DFT results

Crystal & Space group & Theory & Remark & Result \\
\hline
lanthanum platinum germanide (La$_{5}$Pt$_{2}$Ge$_{5}$) & C2/m & r²SCAN & - & free-carrier plasma frequency 1.91 eV; root-mean-square Fermi velocity 2.92 ×10⁵ m/s; interconnect figure of merit ρλ 42.1 ×10⁻¹⁶ Ω m²; minimum plasma frequency 1.53 eV; maximum Drude plasma frequency 2.16 eV; ρλ product along the best axis 35.9 ×10⁻¹⁶ Ω m² \\
CrMn2Co & Fm-3m & r²SCAN & - & L* 79; a* 0.00; CIELAB b* -1; C* (CIELAB color) 1 \\
Cs4AmO4 & C2/m & r²SCAN & - & saturation magnetization 0.26 T \\
Cr-Ni-Rh compound Cr$_{2}$NiRh & P4/mmm & r²SCAN & - & unscreened Drude plasma energy 5.21 eV; minimum unscreened plasma energy over polarizations 5.06 eV; lowest plasmon energy 11.06 eV; percentage of solar radiation absorbed by an opaque slab 36 %; VLT (10 nm film) 12 %; energy width ΔE of the hyperbolic window 0.00 eV \\
Sn$_{5}$TeSe$_{4}$ & C2/m & r²SCAN+rVV10 & metallic, and in good metals electrons carry most of the heat & K/G 1.67; compressional wave velocity 3.90 km/s; shear sound velocity 2.25 km/s; Debye-averaged speed of sound 2.50 km/s; T$_{D}$ 246 K; minimum lattice contribution to the thermal conductivity 0.51 W/m·K \\
KScTe$_{2}$O$_{8}$ & C2/c & r²SCAN & - & energy above the convex hull 0.0 meV/atom; cohesive energy per atom 4.49 eV atom⁻¹; calculated density 5.25 g/cc; SOC-corrected formation energy -1.795 eV atom⁻¹ \\
Sc-Pt-Zn compound Sc$_{2}$PtZn & P4/mmm & r²SCAN & - & density of states at the Fermi level 0.59 per eV per atom \\
Na2Tl2P2S6 & C2/m & r²SCAN+rVV10 shifted to the HSE06 gap & - & index of refraction along a at a wavelength of 589 nm 2.33; index of refraction along b at a wavelength of 589 nm 2.47; refractive index n for 589 nm light polarised normal to (001) 2.49 \\